First-principles data

When an O vacancy with 2 N in place of 2 O beside it near the interface of amorphous HfO2 on monolayer WS2 (1.1 Å into the amorphous HfO2 from interface 1) is calculated with r²SCAN+rVV10 (remark: one site in one model; involves a charge at which two N have bonded as N2 or its anion; the defect moves or rebonds away from this site; includes a wider rearrangement of the stack; the same calculation in HSE06 missed its lab check), the trap level E_t(+6/+5) measured from E_V of the WS₂ monolayer is 0.85 eV and the trap level E_t(+5/0) measured from E_V of the WS₂ monolayer is 1.03 eV.